Calculated properties

r²SCAN+U predicts that Mg2Co3O8 [P-1] has an rms displacement u_rms of O along [100] at T = 298 K of 0.070 Å, a root-mean-square displacement of oxygen atoms along b at 298 K of 0.069 Å and an rms displacement of O along c at 298 K of 0.072 Å.
r²SCAN predicts that Gd2MoO3(SeO3)3 [P-1] has an rms displacement u_rms of Se along [100] at T = 298 K of 0.074 Å, a root-mean-square displacement of selenium atoms along b at 298 K of 0.072 Å, an rms displacement of Se along c at 298 K of 0.081 Å, an rms displacement u_rms of O along [100] at T = 298 K of 0.092 Å, a root-mean-square displacement of oxygen atoms along b at 298 K of 0.097 Å and an rms displacement of O along c at 298 K of 0.097 Å.
r²SCAN+rVV10 predicts that GaSnON [Pca2_1, #29] has an rms displacement u_rms of O along [100] at T = 298 K of 0.091 Å, a root-mean-square displacement of oxygen atoms along b at 298 K of 0.100 Å, an rms displacement of O along c at 298 K of 0.090 Å, an rms displacement u_rms of N along [100] at T = 298 K of 0.074 Å, a root-mean-square displacement of nitrogen atoms along b at 298 K of 0.086 Å and an rms displacement of N along c at 298 K of 0.071 Å.
r²SCAN+rVV10 predicts that Cd2SnSiAs4 [I-4, #82] has an rms displacement of As along c at 298 K of 0.108 Å and an As RMS displacement ⊥ c at 298 K of 0.102 Å.
r²SCAN+U predicts that Sr2FeAl3O8 [P2_1, #4] has an rms displacement u_rms of Sr along [100] at T = 298 K of 0.095 Å, a root-mean-square displacement of strontium atoms along b at 298 K of 0.096 Å, an rms displacement of Sr along c at 298 K of 0.091 Å, an rms displacement u_rms of Fe along [100] at T = 298 K of 0.070 Å, a root-mean-square displacement of iron atoms along b at 298 K of 0.078 Å and an rms displacement of Fe along c at 298 K of 0.085 Å.
r²SCAN predicts that YPdAs [Pnma, #62] has an rms displacement u_rms of Y along [100] at T = 298 K of 0.074 Å, a root-mean-square displacement of yttrium atoms along b at 298 K of 0.075 Å, an rms displacement of Y along c at 298 K of 0.074 Å, an rms displacement u_rms of Pd along [100] at T = 298 K of 0.119 Å, a root-mean-square displacement of palladium atoms along b at 298 K of 0.099 Å and an rms displacement of Pd along c at 298 K of 0.088 Å.
r²SCAN gives La6UO12 [R-3, #148] an rms displacement of La along c at 298 K of 0.070 Å, a La RMS displacement ⊥ c at 298 K of 0.070 Å, an rms displacement of U along c at 298 K of 0.059 Å, a U RMS displacement ⊥ c at 298 K of 0.058 Å, an rms displacement of O along c at 298 K of 0.088 Å and an O RMS displacement ⊥ c at 298 K of 0.090 Å.
r²SCAN+rVV10 predicts that Tb(OH)2Cl [P2_1/m, #11] has an rms displacement u_rms of Tb along [100] at T = 298 K of 0.078 Å, a root-mean-square displacement of terbium atoms along b at 298 K of 0.065 Å, an rms displacement of Tb along c at 298 K of 0.086 Å, an rms displacement u_rms of O along [100] at T = 298 K of 0.087 Å, a root-mean-square displacement of oxygen atoms along b at 298 K of 0.088 Å and an rms displacement of O along c at 298 K of 0.090 Å.
r²SCAN predicts that KSnPS4 [P2_1/c, #14] has an rms displacement u_rms of P along [100] at T = 298 K of 0.139 Å, a root-mean-square displacement of phosphorus atoms along b at 298 K of 0.127 Å, an rms displacement of P along c at 298 K of 0.150 Å, an rms displacement u_rms of S along [100] at T = 298 K of 0.169 Å, a root-mean-square displacement of sulfur atoms along b at 298 K of 0.159 Å and an rms displacement of S along c at 298 K of 0.172 Å.
r²SCAN predicts that Ba3P14 [P2_1/c, #14] has an rms displacement u_rms of Ba along [100] at T = 298 K of 0.137 Å, a root-mean-square displacement of barium atoms along b at 298 K of 0.130 Å, an rms displacement of Ba along c at 298 K of 0.128 Å, an rms displacement u_rms of P along [100] at T = 298 K of 0.131 Å, a root-mean-square displacement of phosphorus atoms along b at 298 K of 0.132 Å and an rms displacement of P along c at 298 K of 0.140 Å.
r²SCAN+rVV10 predicts that K4MgBr6 [R-3c, #167] has an rms displacement of K along c at 298 K of 0.161 Å, a K RMS displacement ⊥ c at 298 K of 0.173 Å, an rms displacement of Mg along c at 298 K of 0.126 Å, a Mg RMS displacement ⊥ c at 298 K of 0.132 Å, an rms displacement of Br along c at 298 K of 0.145 Å and a Br RMS displacement ⊥ c at 298 K of 0.149 Å.
r²SCAN gives InGa3O6 [P-1, #2] an rms displacement u_rms of In along [100] at T = 298 K of 0.057 Å, a root-mean-square displacement of indium atoms along b at 298 K of 0.068 Å, an rms displacement of In along c at 298 K of 0.070 Å, an rms displacement u_rms of Ga along [100] at T = 298 K of 0.062 Å, a root-mean-square displacement of gallium atoms along b at 298 K of 0.070 Å and an rms displacement of Ga along c at 298 K of 0.064 Å.
r²SCAN predicts that Ba6SnNb4O18 [R-3m, #166] has an rms displacement of Ba along c at 298 K of 0.082 Å, a Ba RMS displacement ⊥ c at 298 K of 0.081 Å, an rms displacement of Sn along c at 298 K of 0.056 Å, a Sn RMS displacement ⊥ c at 298 K of 0.052 Å, an rms displacement of Nb along c at 298 K of 0.060 Å and a Nb RMS displacement ⊥ c at 298 K of 0.062 Å.
r²SCAN gives LaCrOS2 [Pnma, #62] an rms displacement u_rms of La along [100] at T = 298 K of 0.080 Å, a root-mean-square displacement of lanthanum atoms along b at 298 K of 0.068 Å, an rms displacement of La along c at 298 K of 0.074 Å, an rms displacement u_rms of Cr along [100] at T = 298 K of 0.064 Å, a root-mean-square displacement of chromium atoms along b at 298 K of 0.072 Å and an rms displacement of Cr along c at 298 K of 0.073 Å.
r²SCAN gives AgHgF4 [I4/mcm, #140] an rms displacement of Ag along c at 298 K of 0.086 Å, an Ag RMS displacement ⊥ c at 298 K of 0.104 Å, an rms displacement of Hg along c at 298 K of 0.096 Å, a Hg RMS displacement ⊥ c at 298 K of 0.090 Å, an rms displacement of F along c at 298 K of 0.130 Å and a F RMS displacement ⊥ c at 298 K of 0.124 Å.
r²SCAN+U predicts that Sr2ScMoO6 [P2_1/c, #14] has an rms displacement u_rms of Mo along [100] at T = 298 K of 0.054 Å, a root-mean-square displacement of molybdenum atoms along b at 298 K of 0.055 Å, an rms displacement of Mo along c at 298 K of 0.054 Å, an rms displacement u_rms of O along [100] at T = 298 K of 0.087 Å, a root-mean-square displacement of oxygen atoms along b at 298 K of 0.092 Å and an rms displacement of O along c at 298 K of 0.089 Å.
r²SCAN gives Sc3GeSe2 [Immm, #71] an rms displacement u_rms of Sc along [100] at T = 298 K of 0.086 Å, a root-mean-square displacement of scandium atoms along b at 298 K of 0.083 Å, an rms displacement of Sc along c at 298 K of 0.085 Å, an rms displacement u_rms of Ge along [100] at T = 298 K of 0.075 Å, a root-mean-square displacement of germanium atoms along b at 298 K of 0.074 Å and an rms displacement of Ge along c at 298 K of 0.075 Å.
r²SCAN predicts that AgZnPO4 [P2_1/c, #14] has an rms displacement u_rms of P along [100] at T = 298 K of 0.098 Å, a root-mean-square displacement of phosphorus atoms along b at 298 K of 0.094 Å, an rms displacement of P along c at 298 K of 0.098 Å, an rms displacement u_rms of O along [100] at T = 298 K of 0.132 Å, a root-mean-square displacement of oxygen atoms along b at 298 K of 0.131 Å and an rms displacement of O along c at 298 K of 0.128 Å.
r²SCAN predicts that CaFe2O4-type BaLa2O4 has an rms displacement u_rms of Ba along [100] at T = 298 K of 0.092 Å, a root-mean-square displacement of barium atoms along b at 298 K of 0.098 Å, an rms displacement of Ba along c at 298 K of 0.094 Å, an rms displacement u_rms of La along [100] at T = 298 K of 0.081 Å, a root-mean-square displacement of lanthanum atoms along b at 298 K of 0.070 Å and an rms displacement of La along c at 298 K of 0.077 Å.
r²SCAN predicts that Lu5Y3O12 [I2_12_12_1, #24] has an rms displacement u_rms of O along [100] at T = 298 K of 0.073 Å, a root-mean-square displacement of oxygen atoms along b at 298 K of 0.073 Å and an rms displacement of O along c at 298 K of 0.073 Å.
r²SCAN predicts that Sr2Al2GeO7 [P2_1, #4] has an rms displacement u_rms of Sr along [100] at T = 298 K of 0.082 Å, a root-mean-square displacement of strontium atoms along b at 298 K of 0.088 Å, an rms displacement of Sr along c at 298 K of 0.088 Å, an rms displacement u_rms of Al along [100] at T = 298 K of 0.074 Å, a root-mean-square displacement of aluminum atoms along b at 298 K of 0.069 Å and an rms displacement of Al along c at 298 K of 0.068 Å.
r²SCAN predicts that CsLi2(OH)3 [P21/m] has an rms displacement u_rms of Cs along [100] at T = 298 K of 0.140 Å, a root-mean-square displacement of cesium atoms along b at 298 K of 0.123 Å, an rms displacement of Cs along c at 298 K of 0.141 Å, an rms displacement u_rms of Li along [100] at T = 298 K of 0.141 Å, a root-mean-square displacement of lithium atoms along b at 298 K of 0.117 Å and an rms displacement of Li along c at 298 K of 0.138 Å.
r²SCAN predicts that orthorhombic Cu2CdGeSe4 has an rms displacement u_rms of Ge along [100] at T = 298 K of 0.098 Å, a root-mean-square displacement of germanium atoms along b at 298 K of 0.098 Å, an rms displacement of Ge along c at 298 K of 0.094 Å, an rms displacement u_rms of Se along [100] at T = 298 K of 0.107 Å, a root-mean-square displacement of selenium atoms along b at 298 K of 0.108 Å and an rms displacement of Se along c at 298 K of 0.103 Å.
r²SCAN+rVV10 predicts that tellurobismuthite (Bi2Te3) has an rms displacement of Bi along c at 298 K of 0.134 Å, a Bi RMS displacement ⊥ c at 298 K of 0.110 Å, an rms displacement of Te along c at 298 K of 0.117 Å and a Te RMS displacement ⊥ c at 298 K of 0.103 Å.
r²SCAN+U gives Sr6YMn(BO3)6 [P-1, #2] an rms displacement u_rms of Sr along [100] at T = 298 K of 0.085 Å, a root-mean-square displacement of strontium atoms along b at 298 K of 0.085 Å, an rms displacement of Sr along c at 298 K of 0.087 Å, an rms displacement u_rms of Y along [100] at T = 298 K of 0.076 Å, a root-mean-square displacement of yttrium atoms along b at 298 K of 0.074 Å and an rms displacement of Y along c at 298 K of 0.074 Å.
r²SCAN predicts that Y2GeO4(CO3) [P-1, #2] has an rms displacement u_rms of Y along [100] at T = 298 K of 0.073 Å, a root-mean-square displacement of yttrium atoms along b at 298 K of 0.077 Å, an rms displacement of Y along c at 298 K of 0.068 Å, an rms displacement u_rms of Ge along [100] at T = 298 K of 0.060 Å, a root-mean-square displacement of germanium atoms along b at 298 K of 0.063 Å and an rms displacement of Ge along c at 298 K of 0.065 Å.
r²SCAN+rVV10 predicts that SrSn2Cl6·5H2O [C2/c] has an rms displacement u_rms of Sr along [100] at T = 298 K of 0.124 Å, a root-mean-square displacement of strontium atoms along b at 298 K of 0.131 Å, an rms displacement of Sr along c at 298 K of 0.116 Å, an rms displacement u_rms of Sn along [100] at T = 298 K of 0.161 Å, a root-mean-square displacement of tin atoms along b at 298 K of 0.148 Å and an rms displacement of Sn along c at 298 K of 0.150 Å.
r²SCAN+U predicts that CuCoGaO4 [Imma, #74] has an rms displacement u_rms of Ga along [100] at T = 298 K of 0.067 Å, a root-mean-square displacement of gallium atoms along b at 298 K of 0.059 Å, an rms displacement of Ga along c at 298 K of 0.063 Å, an rms displacement u_rms of O along [100] at T = 298 K of 0.070 Å, a root-mean-square displacement of oxygen atoms along b at 298 K of 0.069 Å and an rms displacement of O along c at 298 K of 0.069 Å.
r²SCAN+rVV10 predicts that C2H10Li2N2O8S2 [C2/c] has an rms displacement u_rms of O along [100] at T = 298 K of 0.134 Å, a root-mean-square displacement of oxygen atoms along b at 298 K of 0.125 Å, an rms displacement of O along c at 298 K of 0.125 Å, an rms displacement u_rms of N along [100] at T = 298 K of 0.126 Å, a root-mean-square displacement of nitrogen atoms along b at 298 K of 0.129 Å and an rms displacement of N along c at 298 K of 0.114 Å.
r²SCAN predicts that Cu2RhF6 [Pnnm, #58] has an rms displacement u_rms of F along [100] at T = 298 K of 0.137 Å, a root-mean-square displacement of fluorine atoms along b at 298 K of 0.115 Å and an rms displacement of F along c at 298 K of 0.121 Å.
r²SCAN gives K2Ti(IO3)6 [R-3, #148] an rms displacement of O along c at 298 K of 0.126 Å and an O RMS displacement ⊥ c at 298 K of 0.128 Å.
r²SCAN gives ZnAlBS4 [I-4, #82] an rms displacement of S along c at 298 K of 0.091 Å and a S RMS displacement ⊥ c at 298 K of 0.085 Å.